First-principles data

r²SCAN run on NiMg14SrO16 (space group P4/mmm) finished: minimum spin-wave velocity = 0.36 km/s
r²SCAN run on Y2IrO6 (space group P21/c) finished: minimum spin-wave velocity = 1.3 km/s
r²SCAN run on Ga3IrCo2Zr3 (space group P-62m) finished: minimum spin-wave velocity = 44 km/s
r²SCAN run on V5Ge3 (space group I4/mcm) (remark: The state that began with all its spins parallel has lost its moments, and lies 20 meV per spin above this order in r2SCAN, which is far less than parallel spins do in the model. So its spins don't follow the model, and none of these values can be relied on) finished: minimum spin-wave velocity = 150 km/s
r²SCAN run on CoScGe (space group P4/nmm) (remark: The state that began with all its spins parallel has lost its moments, and lies 23 meV per spin above this order in r2SCAN, which is far less than parallel spins do in the model. So its spins don't follow the model, and none of these values can be relied on) finished: minimum spin-wave velocity = 110 km/s
r²SCAN run on RuMgLaSrO6 (space group Pc) finished: minimum spin-wave velocity = 1.7 km/s
r²SCAN run on FeOF (space group I41/a) finished: minimum spin-wave velocity = 18 km/s
r²SCAN run on VCrMg14O16 (space group P4/mmm) finished: minimum spin-wave velocity = 1.2 km/s
r²SCAN run on VFeMg14O16 (space group Pmmm) finished: minimum spin-wave velocity = 0.65 km/s
r²SCAN run on Fr2MnS2 (space group Ibam) finished: minimum spin-wave velocity = 0.71 km/s
r²SCAN run on CrPS4 (space group C2/m) finished: minimum spin-wave velocity = 0.44 km/s
r²SCAN run on MnMoV2 (space group P4/mmm) finished: minimum spin-wave velocity = 110 km/s